DFT results

Compound & System & Method & Remark & Common logarithm of the reaction equilibrium constant at 25 °C \\
\hline
the aqueous equilibrium [SiO(OH)3]⁻ + C6H8O7 ⇌ [Si(C6H6O7)(OH)3]⁻ + H2O & ligand, in any protonation state: citrate & DLPNO-CCSD(T)/CBS//B3LYP-D4 plus ωB97M-V/SMD solvation with no outer waters & not checked against measurements, and ωB97M-V/SMD's mean absolute error on binding constants is 8.1 log units & 10.4 \\
complexation equilibrium [TeCl$_2$(OH)$_2$(H$_2$O)] + H⁺ + Cl⁻ ⇌ [TeCl$_3$(OH)(H$_2$O)] + H$_2$O in aqueous medium & - & DLPNO-CCSD(T)/CBS//B3LYP-D4 plus ωB97M-V/SMD solvation with no outer waters and a literature proton hydration energy & not checked against measurements, and ωB97M-V/SMD's mean absolute error on binding constants is 8.1 log units & 4.6 \\
ligand substitution [TiO(H$_2$O)$_5$]²⁺ + C$_2$H$_8$O$_7$P$_2$ ⇄ [Ti(C$_2$H$_7$O$_7$P$_2$)(OH)(H$_2$O)$_3$]²⁺ + 2 H$_2$O in aqueous medium & ligand, in any protonation state: 1-hydroxyethane-1,1-diphosphonate & PBE0-D3(BJ)/SMD//B3LYP-D4 with 12 explicit outer waters & not checked against measurements, and ωB97M-V/SMD's mean absolute error on binding constants is 1.8 log units & 3.1 \\
aqueous equilibrium [TaO(OH)4(H2O)]⁻ + C6H6O2 ⇌ [TaO(C6H4O2)(OH)2(H2O)]⁻ + 2 H2O & ligand, in any protonation state: catecholate & r²SCAN-D4/SMD//B3LYP-D4 with no outer waters & not checked against measurements, and ωB97M-V/SMD's mean absolute error on binding constants is 8.1 log units & 9.6 \\